Computed values

compound  symmetry  method  volume [Å³/atom]
orthorhombic ordered K1.5Na0.5O  No. 72  DFT-PBE  20